Task: estimate the PET-OMat-S (machine-learned potential) result for NpP in #221.
Answer: energy of formation -0.72 eV/atom

Q: What does hybrid DFT (HSE06) give for AgTl5 in #123 (remark: doubtful: it includes the strain energy of another functional's geometry)?
A: The energy of formation is 0.06 eV/atom.

Q: What does DFT-PBEsol give for ZnGa5 in #65?
A: The energy of formation is 0.03 eV/atom.

Task: estimate the SevenNet-0 (machine-learned potential) result for Cs2Ca2AsSb in P4mm (remark: doubtful: it relaxed to a cell whose proportions differ from the given one's by over 8%).
Answer: energy of formation -0.81 eV/atom

Task: estimate the rSCAN result for Ti3Ni3Si2Ge in #174 (remark: doubtful: it includes the strain energy of another functional's geometry).
Answer: energy of formation -0.79 eV/atom

Q: What does optB88-vdW give for La2Ru2PbSi in #99 (remark: doubtful: it includes the strain energy of another functional's geometry)?
A: The energy of formation is -0.47 eV/atom.

Task: estimate the r²SCAN+D3(BJ) result for AuSnAs in #5 (remark: doubtful: it includes the strain energy of another functional's geometry).
Answer: energy of formation -0.08 eV/atom

Task: estimate the DFT (r2SCAN) result for SnSeTe in I212121.
Answer: energy of formation -0.26 eV/atom